Calculated properties

With r2SCAN+rVV10, we obtain for C11H17Br2N3Zn (P-1, triclinic) a mean Bader charge (N) of -1.24 e, a mean Bader charge (H) of 0.06 e, a mean Bader charge (Zn) of 1.15 e, a mean Bader charge (C) of 0.27 e and a mean Bader charge (Br) of -0.66 e.

Calculations on ScRhGe (P-62m, hexagonal) with DFT (r2SCAN) yield a mean Bader charge (Sc) of 1.60 e, a mean Bader charge (Rh) of -0.88 e and a mean Bader charge (Ge) of -0.73 e.

With r2SCAN+rVV10, we obtain for Tl2SrNpSe4 (P2/m, monoclinic) a mean Bader charge (Tl) of 0.56 e, a mean Bader charge (Sr) of 1.48 e, a mean Bader charge (Np) of 1.89 e and a mean Bader charge (Se) of -1.12 e.

Calculations on C20H14Br4N6O6 (P-1, triclinic) with r2SCAN+rVV10 yield a mean Bader charge (C) of 0.39 e, a mean Bader charge (H) of 0.33 e, a mean Bader charge (O) of -1.23 e, a mean Bader charge (N) of -0.83 e and a mean Bader charge (Br) of -0.01 e.

With r2SCAN+rVV10, we obtain for Fr2MgTe2 (Ibam, orthorhombic) a mean Bader charge (Fr) of 0.76 e, a mean Bader charge (Mg) of 1.59 e and a mean Bader charge (Te) of -1.56 e.

Calculations on Sr3Ag8 (Immm, orthorhombic) with DFT (r2SCAN) yield a mean Bader charge (Sr) of 1.41 e and a mean Bader charge (Ag) of -0.53 e.

With DFT (r2SCAN), we obtain for KY(SO4)2 (P-3, trigonal) a mean Bader charge (K) of 0.92 e, a mean Bader charge (Y) of 2.38 e, a mean Bader charge (S) of 4.11 e and a mean Bader charge (O) of -1.44 e.

Calculations on Sr3Ir4Si4 (Immm) with DFT (r2SCAN) yield a mean Bader charge (Sr) of 1.39 e, a mean Bader charge (Ir) of -1.61 e and a mean Bader charge (Si) of 0.57 e.